Cs₂MnP₂ in No. 72 was studied in r²SCAN, where its largest atomic magnetic moment equals 3.11 μB, its μ_0M_s equals 0.21 T, its magnitude of the spin polarisation of the Fermi-level density of states equals 98 % and its energy by which FM order is favored over the best competing order equals 0.0 meV per magnetic atom.
Within r²SCAN+rVV10, KCrTe₂ in No. 166 is found to have a largest atomic magnetic moment of 3.23 μB, a μ_0M_s of 0.30 T and an energy by which FM order is favored over the best competing order of 0.0 meV per magnetic atom.
Co8Ge in I4/mmm was studied in r²SCAN, where its largest atomic magnetic moment equals 1.89 μB, its μ_0M_s equals 1.65 T, its magnitude of the spin polarisation of the Fermi-level density of states equals 57 % and its energy by which FM order is favored over the best competing order equals 216 meV per magnetic atom.
Within r²SCAN+U, Cr2RhO4 in Fd-3m is found to have a largest atomic magnetic moment of 2.42 μB, a μ_0M_s of 0.45 T and an energy by which FM order is favored over the best competing order of -130 meV per magnetic atom.